ordered Ge1.5Si1.5N4 (#6), biaxial ε_∥ = -0.5%, (100) plane by DFT (PBEsol) (remark: doubtful) → hole effective mass (harmonic mean over directions) 1.341 m_0
Hf3NbO8 (#38) by SevenNet-0 (machine-learned potential) → volume 11.2 Å^3/atom
CaPt3O6 (Cmmm) by MACE-MPA-0 (machine-learned potential) → Voigt–Reuss–Hill shear modulus 63.92 GPa, E_VRH 170.1 GPa
MnFeOS (#160) by PET-OMat-S (machine-learned potential) → volume 14.3 Å^3/atom
Ga3Al3PSb5 (#156) by PET-OMAD-S (machine-learned potential) → bulk modulus B 52 GPa
Cu2GaAlSe4 (I-4), +1.5% uniaxial strain along [100] by DFT (PBEsol) → volume 21.5 Å^3/atom
ordered Zr0.25Ti0.75O2 (#21), ε_[010] = +1.5%, uniaxial by DFT (PBE) → calculated VBM–CBM gap 2.29 eV
TiIn (#166) by DFT (r2SCAN) → ΔE_f -0.07 eV per atom
K2CuBiCl6 (Fm-3m) by DFT (PBEsol) → volume 27.6 Å^3/atom
Sc3Y2GaN6 (R3) by PET-OMAD-S (machine-learned potential) → Voigt–Reuss–Hill shear modulus 58.83 GPa, E_VRH 155.7 GPa, single-crystal elastic constant C11 219.8 GPa, single-crystal elastic constant C12 159.5 GPa, single-crystal elastic constant C13 87.40 GPa, single-crystal elastic constant C33 224.4 GPa
2H-aluminum phosphide, ε_[1-100] = +2%, uniaxial by PBE0 → calculated VBM–CBM gap 3.24 eV [experimental value: unstrained AlP (F-43m): band gap = 2.45 eV (300 K)]
ordered Zr0.5Hf0.5N (#123) by DFT (PBEsol) → lowest optical phonon frequency at Γ (imaginary shown as negative) 176.4 cm^-1
GeSi5C6 (P3m1), -1.5% biaxial strain in the (0001) plane by DFT (PBE) (remark: without LO-TO splitting) → ω_max(Γ) 922 cm^-1
ordered Si0.625Ge0.375 (#215), ε_[110] = -1.5%, uniaxial by DFT (PBEsol) → lowest optical phonon frequency at Γ (imaginary shown as negative) 90.53 cm^-1
MgHf2O5 (#63), biaxial ε_∥ = -1%, (010) plane by DFT (PBEsol) → electron band mass 0.50 m_0
ordered Cd0.5Zn0.5S (#156), ε_[1-100] = +0.75%, uniaxial by DFT (PBE) → calculated minimum direct energy gap 1.295 eV
Mg2CuCd (#225), lattice parameters set to Mg2AuCd values by DFT (PBEsol) → average DOS within approximately ±0.2 eV of the Fermi level 0.297 states/eV per atom, average electron speed at the Fermi level 11.99 10⁵ m/s, Voigt–Reuss–Hill shear modulus 19.72 GPa, E_VRH 52.37 GPa, single-crystal elastic constant C11 58.09 GPa, single-crystal elastic constant C12 46.99 GPa
MgCdHgSe3 (#156) by DFT (r2SCAN) → unit cell dimension a 4.312 Å, lattice parameter c 10.51 Å, crystal density 5.635 g/cm3, average nearest-neighbor distance 2.620 Å
Y4Pd4AlBi (P4/m), -1.5% uniaxial strain along [100] by PW91 (remark: doubtful) → energy relative to the unstrained structure 1.269 meV atom⁻¹
CaH12O6Br2 (#150), ε_[0001] = +0.5%, uniaxial by vdW-DF-cx → electron band mass 0.40 m_0
RuPt2NiSi4 (#6) by DFT (PBEsol) → net magnetic moment μ 0.03 Bohr magnetons per atom
ScSi2NbO8 (#119) by DFT (r2SCAN) → electron band mass 2.10 m_0
HfZr3Ti2N6 (Cm), +0.5% biaxial strain in the (001) plane by RPBE → average DOS within approximately ±0.4 eV of the Fermi level 0.378 states/eV per atom
ordered W0.25Mo0.75N (#10) by MACE-MPA-0 (machine-learned potential) → volume 9.9 Å^3/atom